Simulation summary

Calculations on C14 Fe2Sc with r2SCAN yield an enthalpy of formation of -0.15 eV atom⁻¹.
With r2SCAN, we obtain for Hg2Li10O7 in #42 a net spin moment of 0.00 μ_B/atom.